Simulation summary

compound	space group	case	method	result
In₂B₄P₃Sb₃	#156	-	LDA	near-Fermi-level density of states (DOS, window half-width ≈ 0.4 eV) 0.188 states/eV per atom
Ti₄Mn₂Rh₄Au₂Al₃Ga	#42	uniaxial strain ∥ [010]: +3%	r²SCAN	near-Fermi-level density of states (DOS, window half-width ≈ 0.4 eV) 0.370 states/eV per atom; strain energy per atom 8.029 meV per atom; stress along the uniaxial loading direction (positive for tension) 5.981 GPa
Ti₂FePd₉	#123	[001], [100] shear strain component = +1.5%	HSE06	near-Fermi-level density of states (DOS, window half-width ≈ 0.4 eV) 0.221 states/eV per atom; spin polarization near the Fermi level 0.92 %; largest on-site spin moment 3.943 μ_B; strain energy per atom 1.169 meV per atom; shearing stress 1.704 GPa
Mn₄Pt₂Pd₂CoNi₃	#107	-	LDA	near-Fermi-level density of states (DOS, window half-width ≈ 0.4 eV) 1.279 states/eV per atom; spin polarization near the Fermi level -3.61 %; largest on-site spin moment 3.412 μ_B
BaCu₃O₄	#223	-	r²SCAN	near-Fermi-level density of states (DOS, window half-width ≈ 0.4 eV) 0.515 states/eV per atom
Hf₂CoIn	#123	nonmagnetic calculation	HISS	near-Fermi-level density of states (DOS, window half-width ≈ 0.4 eV) 0.577 states/eV per atom
RuTiTaO₆	#102	-1% equibiaxial strain in (001)	PBEsol	near-Fermi-level density of states (DOS, window half-width ≈ 0.4 eV) 0.349 states/eV per atom; spin polarization near the Fermi level -48.89 %; largest on-site spin moment 0.741 μ_B; strain energy per atom 2.644 meV per atom; mean biaxial stress (tension positive) -3.587 GPa
UAu₂	#65	+2% equibiaxial strain in (001)	HSE06	near-Fermi-level density of states (DOS, window half-width ≈ 0.4 eV) 0.583 states/eV per atom; strain energy per atom 13.74 meV per atom; mean biaxial stress (tension positive) 5.083 GPa